At the HSEsol level, a (010)-cut slab of TlF (thallous fluoride) (≈9 Å thick, Tl → Cs substitution at the outermost Tl sites) shows an electron affinity χ of 0.59 eV.

At the PET-MAD-S 1.6 (machine-learned potential) level, a (112̄0) slab of MgCd₂S₂Te in P3m1 (10.6 Å thick) shows a surface energy of 0.34 J m-2.

According to LAK, a Zn-on-Ga substitution (ZnGa) (next to 1 N) in Ga₂Al₆N₇P in P3m1 (dopant: Zn, 25%) has a DOS near E_F (about ±0.4 eV) of 0.041 states/eV per atom.

At the DFT-LDA level, the (10-10) surface of WNi2 in P6/mmm (14.0 Å film) (remark: doubtful: it includes the strain energy of another functional's geometry) shows a surface energy of 3.24 J m-2.

At the SevenNet-l3i5 (machine-learned potential) level, iridium indium oxide (IrInO₄) in P2/c shows a mean atomic volume of 12.2 Å^3/atom.

According to r2SCAN meta-GGA, a Na-on-As substitution (NaAs) in Cu₃AsS₄ in P4̄3m (1 of 4 replaced) has a DOS near E_F (about ±0.4 eV) of 0.491 states/eV per atom.

At the HSE06 hybrid DFT level, a (100) film of IrB (about 8 Å thick, with Rh for the outermost Ir) shows a WF of 5.06 eV.

According to BEEF-vdW, a (101̄0) slab of Hf₅In intermetallic in P6̄2m (4.7 Å thick) has a DOS near E_F (about ±0.2 eV) of 1.830 states/eV per atom.